Si(NH2)3-NHSiH3 + H3O⁺ acid hydrolysis reaction in water (Si–N cleavage, silicon nitride cluster model), plus 3 explicit H2O, etchant conc. 1 M, proceeding associatively
functional: ωB97M-V/C-PCM//B3LYP-D4
remark: this method missed its lab check
Gibbs energy of the seventh transition state relative to the separated reactants (Si-N breaks, 25 °C): -51.9 kJ/mol
Gibbs energy of the product complex relative to the separated reactants (25 °C): -115.4 kJ/mol

aqueous-phase silicon–nitrogen bond hydrolysis assisted by H3PO4 in silicon nitride modeled as the Si(NHSiH3)F2-NHSiH3 cluster, plus 3 explicit H2O, etchant conc. 1 M, proceeding associatively
functional: r²SCAN-D4/SMD//B3LYP-D4
remark: this method missed its lab check
Gibbs energy of the seventh transition state relative to the separated reactants (H transfer, 25 °C): 13.6 kJ/mol
Gibbs energy of the seventh intermediate relative to the separated reactants (adduct, 25 °C): -4.4 kJ/mol
Gibbs energy of the eighth transition state relative to the separated reactants (Si-N breaks, 25 °C): 20.3 kJ/mol
Gibbs energy of the product complex relative to the separated reactants (25 °C): -43.3 kJ/mol

Si-O bond breaking by HF2⁻ (aqueous, SiO_xN_y cluster model SiF3-OSi(NH2)3), plus 3 explicit H2O, etchant conc. 1 M, proceeding associatively
functional: LC-ωPBE-D3(BJ)/SMD//B3LYP-D4
remark: this method missed its lab check
Gibbs energy of the seventh transition state relative to the separated reactants (Si-O breaks, 25 °C): -3.7 kJ/mol
Gibbs energy of the product complex relative to the separated reactants (25 °C): -53.1 kJ/mol